CaZrSb (P4/nmm) by r²SCAN → bulk modulus 64 GPa
Li2ThPt2 (I4/mmm) by r²SCAN → bulk modulus 79 GPa